Within DFT (LDA), SrCaLa<sub>4</sub>In<sub>2</sub>N<sub>2</sub> (space group I4/mmm) (remark: doubtful: it includes the strain energy of another functional's geometry) is found to have an energy of mixing ΔE<sub>mix</sub> (reference states: SrLa<sub>2</sub>InN and CaLa<sub>2</sub>InN, both in space group P4/mmm) of 2.033 meV/atom.